First-principles data

An Al atom (bonded to 2 C and Cl, and to O of the surface) of intact adsorbed AlEt2Cl on (101)-oriented α-cristobalite SiO$_{2}$ with a single-silanol surface concentration of 4.9 × 10¹⁴ cm⁻² (surface coverage 0.61 nm⁻²) was studied in HSE06 ΔSCF on r2SCAN+rVV10 geometries (remark: not checked against measurements), where its core-level Al 2p3/2 binding-energy shift (relative to Al bonded to 2 C and Cl in gaseous AlEt2Cl) equals -1.15 eV. An Al atom (bonded to 3 Cl, and to 3 O of the surface) of intact adsorbed Al2Cl6 on hydroxylated α-Al2O3(0001), with 15.3 bridging OH per nm² (coverage 0.73 per nm²) was studied in PBEsol ΔSCF on r2SCAN+rVV10 geometries (remark: not checked against measurements; partly dissociated, with a bond stretched by over 18%), where its ΔE$_{B}$(Al 2p3/2) relative to Al bound to 4 Cl in Al$_{2}$Cl$_{6}$(g) equals -3.55 eV. A surface Al atom (bonded to 4 N, and to Zr of the adsorbate; 1.0 Å below the adsorbate-free surface's top heavy atom) beside reacted ZrCp(NMe2)3 (split into C9H17N2Zr (on Al and N) and C2H6N (on Al)) on bare AlN(10$\bar{1}$0) surface (surface coverage 0.59 nm⁻²) was studied in PBEsol ΔSCF on r2SCAN+rVV10 geometries (remark: its lab check passed, but had no case like this; other products may be lower), where its Al 2p3/2 core-level shift with respect to the substrate line equals 0.17 eV. An Al atom (bonded to 2 C and Cl, and to F of the surface) of intact adsorbed AlMe2Cl on Si(100)-(2×1), with one F on each dimer atom (coverage 0.85 per nm²) was studied in PBEsol ΔSCF on r2SCAN+rVV10 geometries (remark: not checked against measurements; at best metastable, as a reacted form is lower), where its Al 2p3/2 CLS (reference: Al bonded to 2 C and Cl in AlMe2Cl gas) equals -0.99 eV. An Al atom (bonded to 3 C, and to As of the surface) of intact adsorbed AlMe3 on bare GaAs(110) surface (surface coverage 0.74 nm⁻²) was studied in PBEsol ΔSCF on r2SCAN+rVV10 geometries (remark: not checked against measurements), where its core-level shift (CLS) of Al 2p3/2 relative to aluminum coordinated to 3 C in the free AlMe3 molecule equals -1.27 eV. An Al atom (in C4H10AlO; bonded to O and C, and to 2 O of the surface) of the adsorbed product of the step O-H* + AlMe2(OiPr) → O-AlMe(OiPr)* + CH4 on amorphous Ta2O5 with 4.7 OH per nm² (coverage 0.79 per nm²) was studied in HSE06 ΔSCF on r2SCAN+rVV10 geometries (remark: not checked against measurements; one small patch, and a learned potential made the glass; the surface is metastable, as it has a lower form; the product may have lower forms), where its Al 2p3/2 BE shift from Al coordinated to O and 2 C in dimethylaluminum isopropoxide (DMAI) vapor equals -1.23 eV.